Formula; Space group; System; Theory; Remark; Magnetic moment [μB per atom]
Tl₂MnGeCl₆; R3̄; (101̄0) face, 8.3 Å film; DFT-LDA; not the ground state; 0.50
Fe₅Zn; Cmmm; (010) face, 17.8 Å film; MS-PBEl; -; 2.07
Hf5Co4Pd; P4/mmm; (101) surface, 9.2 Å film; PBEsol+SOC; -; 0.17
CuAgSn₂Zn₂Mn₂Se₈; C2; -; OFR2; -; 0.53
MnRh₂Si; Fm3̄m; -; DFT (r2SCAN); -; 1.25
NbVMn2; P4/mmm; (110) surface, 4.1 Å film; vdW-DF2; doubtful; 0.27
BaMnP₂Se₈; P3̄; (101̄0) face, 10.5 Å film; hybrid DFT (HSE06); -; 0.25
CrW5B8; C2; -; DFT (PBEsol); -; 0.02
VAl5; P6322; (10-10) surface, 8.4 Å film; DFT (PBEsol); -; 0.21
Mg3Gd; Fm-3m; -; DFT (r2SCAN); not the ground state; 1.86
LaFeCoAsN; Cmc2₁; -; DFT (r2SCAN); -; 0.89
L12 FePd₃; -; (311) face, 6.9 Å film; DFT (r2SCAN); -; 1.12
FePd₂Se₂; Ibam; -; DFT (r2SCAN); -; 0.27
BaVNiAs₂; I4̄m2; (100) face, 7.9 Å film; hybrid DFT (HSE06); -; 0.20
NaFeO6I; P312; -; r²SCAN+rVV10; -; 0.22
MnRh₆Al₅; Cmmm; -; HSE12s; -; 0.41